First-principles data

The (110) face of ZrWO4 [I4_1/amd, No. 141] (t_film = 7.0 Å) was studied in MS0, where its E_vac − EF equals 3.09 eV.